compound; space group; functional; ε′(633 nm); imaginary permittivity ε″ at 633 nm
ScPt4Zn3; I4/mmm; r2SCAN; -1.2; 23
cubic barium scandium hafnium selenide Ba2ScHfSe6; Fm-3m; r2SCAN+rVV10; 9.7; 3.2
tetragonal Sc-Pt-In compound ScPtIn5; P4/mmm; r2SCAN; -6.6; 29
tetragonal molybdenum nickel germanide MoNi12Ge3; P4/mmm; r2SCAN; -12; 31